DFT (r2SCAN) gives La2AuCu (P4/mmm) (remark: without LO-TO splitting) a maximum zone-center phonon frequency (no LO-TO splitting) of 112 cm⁻¹.
HSEsol gives hexagonal BaAuSn (P6<sub>3</sub>/mmc) ((11-20)-plane biaxial strain: +1.5%) a minimum optical phonon frequency ω<sub>min</sub> at the Γ point (imaginary modes negative) of 33.06 cm⁻¹.
DFT (r2SCAN) gives GdPd2In (Fm-3m) (-1% biaxial strain in the (001) plane) a mean density of states in a window of roughly ±0.2 eV centred on E<sub>F</sub> of 0.528 states/eV per atom, an average Fermi velocity of 6.560 10⁵ m/s, a spin polarisation near the Fermi level of 0.91 %, a highest spin moment of any atom of 7.113 μB, a ΔE vs. the undeformed cell of 1.292 meV atom⁻¹ and a half-trace of the in-plane stress tensor (compression negative) of -1.093 GPa.
DFT (r2SCAN) gives SrMg2AsP (P3m1) (1 + 1 superlattice) an average lattice thermal conductivity at 300 K of 6.829 W/mK, a κ<sub>L</sub> perpendicular to c at 300 K of 7.468 W/mK, a c-axis κ<sub>lat</sub> at 300 K of 5.549 W/mK and a directionally averaged lattice thermal conductivity at 300 K without isotope scattering of 6.925 W/mK.